Calculated properties

PBEsol on HSE06 geometries run on quartz-type GeO₂, Al_Ge-N_O associate, charge 0, spin 1, about C1 symmetry, nucleus: Al with 3 O at 1.70 to 1.71 Å and 1 N at 1.97 Å, part of the defect, 1.97 Å from the atom with the most spin (remark: the isotropic part lacks core polarization) finished: isotropic hyperfine parameter a for ²⁷Al = -13.2 MHz, axial part b of the aluminum-27 hyperfine interaction (A∥ = A_iso + 2b) = 1.17 MHz
harmonic transition-state theory on optB88-vdW//rev-vdW-DF2 run on nitrogen transfer to the surface (CH₃C(CH₂)(CH₃)N* → CH₃C(CH₂)CH₃* + N*) on Si-terminated Mo₃Si(110) with an initial Si adatom density of 14.8 nm⁻², simulation cell of 1.35 nm² in the surface plane (remark: the same calculation in rev-vdW-DF2 missed its lab check on clean surfaces' barriers; the surface itself rearranges; the layer rearranges into a higher form than its reference, and a lower one may exist; an adsorbed state may be short-lived; the layer rearranges into a lower form than its reference; the layer has a lower arrangement that the search missed; the barrier may be too low, as DFT didn't follow the whole path) finished: base-10 logarithm of the per-site reverse rate constant in s⁻¹ at 300 °C and unit coverages = 2.8
RPBE ΔSCF on r2SCAN+rVV10 geometries run on bare TiN(100) surface, Ta atom (bonded to 5 F, and to N of the surface) of intact adsorbed TaF5, surface coverage 0.86 nm⁻² (remark: not checked against measurements; less sure for a transition metal in a compound) finished: work-function-corrected Ta 4f7/2 binding energy shift vs. Ta with 5 bonded F neighbours in TaF₅ vapour (Φ of the adsorbate-free surface added) = -7.24 eV
RPBE run on Zn_Al at the Σ3 (111)[11̄0] STGB in CsCl-type NiAl, one impurity atom per 0.57 nm² (remark: not checked against measurements) finished: solute binding energy at the most stable site relative to a substitutional site in bulk NiAl, negative if bound = 0.03 eV